Q: What does DD-PBE0 on HSE06 geometries give for F in an interstitial position next to a substitutional Al impurity at the Si site (Fᵢ–Al_{Si}) in 4H-SiC (4H polytype, charge -1, spin 1/2, on the hexagonal site of Si, about C1 symmetry, nucleus: F with 1 Al at 1.77 Å and 1 Si at 1.83 Å, part of the defect, 2.21 Å from the atom with the most spin) (remark: this charge is never the stable one)?
A: The isotropic ¹⁹F hyperfine coupling a is 168 MHz, the axial ¹⁹F hyperfine coupling b (A∥ = a + 2b) is 127 MHz and the net spin on the atom (in its Voronoi cell) is 0.065 electrons.

Q: What does r²SCAN on HSE06 geometries give for a substitutional Y impurity at the Hf site next to a substitutional F impurity at the O site (YHf–FO) in monoclinic HfO₂ (space group P2₁/c) (charge -1, spin 1/2, on the O site with 3 Hf at a mean 2.08 Å, about C1 symmetry, nucleus: F with 2 Hf at 2.16 to 2.22 Å, 1 Y at 2.24 Å and 1 O at 2.47 Å, part of the defect, 2.16 Å from the atom with the most spin) (remark: in a test radical the isotropic part was over 25% off the all-electron value)?
A: The isotropic ¹⁹F hyperfine coupling a is 17.3 MHz and the axial ¹⁹F hyperfine coupling b (A∥ = a + 2b) is 6.07 MHz.

Q: What does DD-PBE0 on HSE06 geometries give for Al on Sn's site next to F on O's site in rutile SnO2 (space group P42/mnm) (charge +1, spin 1/2, about Cs symmetry, nucleus: F with 2 Sn at 2.18 to 2.19 Å and 1 Al at 2.21 Å, part of the defect, 2.98 Å from the atom with the most spin)?
A: The isotropic ¹⁹F hyperfine coupling a is -6.29 MHz, the axial ¹⁹F hyperfine coupling b (A∥ = a + 2b) is 1.46 MHz and the net spin on the atom (in its Voronoi cell) is -0.001 electrons.

Q: What does r²SCAN on HSE06 geometries give for a substitutional F impurity at the O site next to a substitutional Al impurity at the Zr site (FO–AlZr) in ordered Hf₀.₅Zr₀.₅O₂ (space group Pc) (polar orthorhombic phase, Hf and Zr in alternate (001) planes, charge +1, spin 1/2, on the O site with 2 Hf and 1 Zr at a mean 2.11 Å, about C1 symmetry, nucleus: F with 2 Hf at 2.11 to 2.26 Å and 1 Al at 2.29 Å, part of the defect, 2.92 Å from the atom with the most spin) (remark: a lower, rearranged state exists; in a test radical the isotropic part was over 25% off the all-electron value)?
A: The isotropic ¹⁹F hyperfine coupling a is -8.74 MHz and the axial ¹⁹F hyperfine coupling b (A∥ = a + 2b) is 1.68 MHz.

Q: What does r²SCAN on HSE06 geometries give for F on O's site next to F on O's site in Si2N2O (space group Cmc21) (charge -1, spin 1/2, about Cs symmetry, nucleus: F with 2 Si at 1.91 to 1.92 Å, part of the defect, 1.91 Å from the atom with the most spin) (remark: this charge is never the stable one; in a test radical the isotropic part was over 25% off the all-electron value)?
A: The isotropic ¹⁹F hyperfine coupling a is 485 MHz and the axial ¹⁹F hyperfine coupling b (A∥ = a + 2b) is 145 MHz.

Q: What does r²SCAN on HSE06 geometries give for a substitutional N impurity at the O site next to a substitutional F impurity at the O site (NO–FO) in tetragonal HfSiO₄ (space group I4₁/amd) (charge -1, spin 1/2, about Cs symmetry, nucleus: F with 2 Hf at 2.04 to 2.29 Å, part of the defect, 2.57 Å from the atom with the most spin) (remark: this charge is never the stable one; in a test radical the isotropic part was over 25% off the all-electron value)?
A: The isotropic ¹⁹F hyperfine coupling a is -4.43 MHz and the axial ¹⁹F hyperfine coupling b (A∥ = a + 2b) is 0.92 MHz.

Task: estimate the PBEsol on HSE06 geometries result for F in an interstitial position next to a substitutional Mg impurity at the In site (Fᵢ–Mg_{In}) in bixbyite In₂O₃ (space group Ia3̄) (charge -1, spin 1/2, on the In site with 6 O at a mean 2.18 Å, about C1 symmetry, nucleus: F with 2 In at 2.13 to 2.16 Å and 1 O at 2.33 Å, part of the defect, 2.33 Å from the atom with the most spin) (remark: a lower, rearranged state exists; in a test radical the isotropic part was over 25% off the all-electron value).
Answer: isotropic ¹⁹F hyperfine coupling a 53.3 MHz and axial ¹⁹F hyperfine coupling b (A∥ = a + 2b) 138 MHz

Q: What does DD-PBE0 on HSE06 geometries give for a substitutional Mg impurity at the Al site next to a substitutional F impurity at the O site (MgAl–FO) in θ-Al₂O₃ (charge +1, spin 1/2, on the O site with 3 Al at a mean 1.83 Å and the Al site with 6 O at a mean 1.93 Å, about C1 symmetry, nucleus: F with 2 Al at 1.78 to 2.09 Å and 1 Mg at 2.13 Å, part of the defect, 3.11 Å from the atom with the most spin) (remark: HSE06, which gave the structure, may spread the hole too far)?
A: The isotropic ¹⁹F hyperfine coupling a is -2.81 MHz, the axial ¹⁹F hyperfine coupling b (A∥ = a + 2b) is 1.60 MHz and the net spin on the atom (in its Voronoi cell) is -0.001 electrons.